{"formula": "GaAl4PSb4", "sg": "Imm2", "case": "(100) surface, 8.5 Å film", "xc": "r2SCAN meta-GGA", "VBM depth below vacuum [eV]": 5.23}